Simulation summary

Sc₂CuAl₃ (P6̄m2, no. 187)
functional: MACE-MPA-0 (machine-learned potential)
shear modulus (Hill average): 59.43 GPa
Young's modulus (Hill average): 141.8 GPa
Poisson's ratio (Hill average): 0.193
longitudinal speed of sound in a polycrystal: 6.542 km/s
transverse speed of sound in a polycrystal: 4.034 km/s
elastic Debye temperature: 507.8 K

Ga5As4Sb (I-4m2)
functional: DFT (PBEsol)
shear modulus (Hill average): 39.69 GPa
Young's modulus (Hill average): 98.85 GPa
elastic constant C11: 125.2 GPa
elastic constant C12: 22.85 GPa
elastic constant C13: 46.07 GPa
elastic constant C33: 101.4 GPa

NaAgHgSiSeTe₃ (P1, no. 1)
functional: DFT (PBEsol)
shear modulus (Hill average): 10.38 GPa
Young's modulus (Hill average): 26.63 GPa
highest zone-centre vibration of the computed cell: 398.8 cm⁻¹
Poisson's ratio (Hill average): 0.284
longitudinal speed of sound in a polycrystal: 2.427 km/s
transverse speed of sound in a polycrystal: 1.334 km/s

Pt4AlGa3Ge4 (P-43m)
functional: PET-OMat-S (machine-learned potential)
shear modulus (Hill average): 21.02 GPa
Young's modulus (Hill average): 59.39 GPa
highest zone-centre vibration of the computed cell: 262.8 cm⁻¹
energy of mixing from PtGaGe and PtAlGe in the F-43m structure: -0.821 meV/atom
Poisson's ratio (Hill average): 0.412
longitudinal speed of sound in a polycrystal: 3.772 km/s

RbZnBiF₆ (P312, no. 149)
functional: PET-MAD-S 1.6 (machine-learned potential)
shear modulus (Hill average): 9.82 GPa
Young's modulus (Hill average): 26.53 GPa
elastic constant C11: 56.90 GPa
elastic constant C12: 40.70 GPa
elastic constant C13: 19.01 GPa
elastic constant C33: 27.90 GPa

Au₃GaSb₂ (I4/mmm, no. 139)
functional: PET-OMat-S (machine-learned potential)
shear modulus (Hill average): 8.00 GPa
Young's modulus (Hill average): 23.07 GPa
elastic constant C11: 80.40 GPa
elastic constant C12: 75.56 GPa
elastic constant C13: 48.45 GPa
elastic constant C33: 94.39 GPa

HfPt₂S₂Se₄ (Cm, no. 8)
functional: rVV10
shear modulus (Hill average): 21.68 GPa
Young's modulus (Hill average): 55.23 GPa
Poisson's ratio (Hill average): 0.274

chalcopyrite CuGaS2 (I-42d)
functional: PET-OMAD-S (machine-learned potential)
shear modulus (Hill average): 33.96 GPa
Young's modulus (Hill average): 89.67 GPa
elastic constant C11: 110.1 GPa
elastic constant C12: 69.46 GPa
elastic constant C13: 70.02 GPa
elastic constant C33: 109.2 GPa

VSn₃O₈ (Immm, no. 71)
functional: DFT (PBEsol)
shear modulus (Hill average): 92.52 GPa
Young's modulus (Hill average): 240.9 GPa
highest zone-centre vibration of the computed cell: 751.9 cm⁻¹
largest spin moment on one atom: 0.835 μB
Poisson's ratio (Hill average): 0.302
longitudinal speed of sound in a polycrystal: 7.135 km/s

ordered Cd₀.₂₅Zn₀.₇₅S₀.₇₅Te₀.₂₅ (P3m1, no. 156)
functional: PET-OMAD-S+D3(BJ) (machine-learned potential)
shear modulus (Hill average): 21.48 GPa
Young's modulus (Hill average): 58.15 GPa
elastic constant C11: 90.40 GPa
elastic constant C12: 51.68 GPa
elastic constant C13: 45.57 GPa
elastic constant C33: 134.3 GPa

ZnHg4S4Te (I-4)
functional: MACE-MPA-0 (machine-learned potential)
shear modulus (Hill average): 14.03 GPa
Young's modulus (Hill average): 37.86 GPa
elastic constant C11: 57.15 GPa
elastic constant C12: 29.74 GPa
elastic constant C13: 37.07 GPa
elastic constant C33: 53.78 GPa

Ca₆SnO₈ (Fm3̄m, no. 225)
functional: PET-OMat-S+D3(BJ) (machine-learned potential)
shear modulus (Hill average): 67.54 GPa
Young's modulus (Hill average): 167.0 GPa
elastic constant C11: 200.7 GPa
elastic constant C12: 57.89 GPa
elastic constant C44: 65.07 GPa
Poisson's ratio (Hill average): 0.236

Sr₂As₂O₂Te₃ (C2/m, no. 12)
functional: SevenNet-l3i5 (machine-learned potential)
shear modulus (Hill average): 15.75 GPa
Young's modulus (Hill average): 38.54 GPa
Poisson's ratio (Hill average): 0.224
longitudinal speed of sound in a polycrystal: 2.941 km/s
transverse speed of sound in a polycrystal: 1.755 km/s
elastic Debye temperature: 193.5 K

LaPd₂Au₄ (I4/mmm, no. 139)
functional: PET-MAD-S 1.6 (machine-learned potential)
shear modulus (Hill average): 27.24 GPa
Young's modulus (Hill average): 76.06 GPa
elastic constant C11: 158.6 GPa
elastic constant C12: 130.7 GPa
elastic constant C13: 86.12 GPa
elastic constant C33: 179.4 GPa

MgBi₄O₈ (P1̄, no. 2)
functional: MACE-MPA-0 (machine-learned potential)
shear modulus (Hill average): 34.82 GPa
Young's modulus (Hill average): 90.81 GPa
Poisson's ratio (Hill average): 0.304
longitudinal speed of sound in a polycrystal: 3.943 km/s
transverse speed of sound in a polycrystal: 2.092 km/s
elastic Debye temperature: 277.0 K

WTiGe₂ (P6̄m2, no. 187)
functional: PET-OMAD-S (machine-learned potential)
shear modulus (Hill average): 64.30 GPa
Young's modulus (Hill average): 170.2 GPa
elastic constant C11: 183.2 GPa
elastic constant C12: 122.8 GPa
elastic constant C13: 156.2 GPa
elastic constant C33: 272.8 GPa

AgAlTeSe (Pm, no. 6)
functional: PET-MAD-S 1.6 (machine-learned potential)
shear modulus (Hill average): 13.90 GPa
Young's modulus (Hill average): 37.84 GPa
highest zone-centre vibration of the computed cell: 410.7 cm⁻¹
energy of mixing from AgAlTe2 and AgAlSe2 in the Pmn21 structure: 12.07 meV/atom
Poisson's ratio (Hill average): 0.361
longitudinal speed of sound in a polycrystal: 3.546 km/s

TiGaAl₂ (I4/mmm, no. 139)
functional: PET-OMat-S (machine-learned potential)
shear modulus (Hill average): 70.98 GPa
Young's modulus (Hill average): 171.5 GPa
elastic constant C11: 174.1 GPa
elastic constant C12: 92.98 GPa
elastic constant C13: 37.19 GPa
elastic constant C33: 200.8 GPa

Mn₃Co₄Ge₂ (P3̄m1, no. 164)
functional: PET-OMat-S (machine-learned potential)
shear modulus (Hill average): 74.72 GPa
Young's modulus (Hill average): 194.2 GPa
elastic constant C11: 297.2 GPa
elastic constant C12: 112.1 GPa
elastic constant C13: 83.13 GPa
elastic constant C33: 305.1 GPa

Ga₂GeS (I4̄2d, no. 122)
functional: MACE-MPA-0 (machine-learned potential)
shear modulus (Hill average): 22.88 GPa
Young's modulus (Hill average): 60.59 GPa
elastic constant C11: 87.03 GPa
elastic constant C12: 48.59 GPa
elastic constant C13: 45.32 GPa
elastic constant C33: 69.03 GPa

Na₂AgAsSe₄ (I4̄, no. 82)
functional: MACE-MPA-0 (machine-learned potential)
shear modulus (Hill average): 4.82 GPa
Young's modulus (Hill average): 13.46 GPa
elastic constant C11: 37.94 GPa
elastic constant C12: 20.75 GPa
elastic constant C13: 14.90 GPa
elastic constant C33: 24.68 GPa

HfCuZn₂ (F4̄3m, no. 216)
functional: PET-OMat-S (machine-learned potential)
shear modulus (Hill average): 37.25 GPa
Young's modulus (Hill average): 100.7 GPa
elastic constant C11: 141.5 GPa
elastic constant C12: 98.89 GPa
elastic constant C44: 54.16 GPa
Poisson's ratio (Hill average): 0.352

La₃YCo₄ (Imm2, no. 44)
functional: MACE-MPA-0 (machine-learned potential)
shear modulus (Hill average): 19.62 GPa
Young's modulus (Hill average): 53.81 GPa
highest zone-centre vibration of the computed cell: 281.3 cm⁻¹
energy of mixing from LaCo and YCo in the P63/mmc structure: 3.201 meV/atom
Poisson's ratio (Hill average): 0.372
longitudinal speed of sound in a polycrystal: 3.696 km/s

InAlB2N4 (Pm)
functional: PET-MAD-S 1.6 (machine-learned potential)
shear modulus (Hill average): 105.4 GPa
Young's modulus (Hill average): 276.3 GPa
Poisson's ratio (Hill average): 0.311
longitudinal speed of sound in a polycrystal: 8.716 km/s
transverse speed of sound in a polycrystal: 4.569 km/s
elastic Debye temperature: 730.9 K